Computed values

| compound | symmetry | functional | ΔHf [eV per atom] |
|---|---|---|---|
| YCu2Sn2 | P4/nmm | PET-OMat-S (machine-learned potential) | -0.36 |
| Zn2CdHg4STe6 | Cm | r²SCAN | -0.34 |
| TaPd7 | Fm-3m | r²SCAN | -0.26 |
| C4H8N10O8 | P-1 | r2SCAN+D3(BJ) | -0.12 |